Calculated properties

At the vdW-DF-cx level, the (001) surface of AgS2 [Pa-3] (6.1 Å film) shows an average DOS within approximately ±0.2 eV of the Fermi level of 0.811 states/eV per atom.
According to r²SCAN, the (112̄0) surface of CaPtAs (calcium platinum arsenide) [P6̄m2, No. 187] (6.3 Å thick layer) has an average DOS within approximately ±0.2 eV of the Fermi level of 0.327 states/eV per atom.
According to GGA-PBEsol, the (001) surface of orthorhombic PtSi [Pnma] (8.9 Å film) has an average DOS within approximately ±0.2 eV of the Fermi level of 0.387 states/eV per atom.
At the HSE12 level, the TiSi2-type titanium digermanide (110) surface (8.6 Å thick layer) shows an average DOS within approximately ±0.2 eV of the Fermi level of 0.306 states/eV per atom.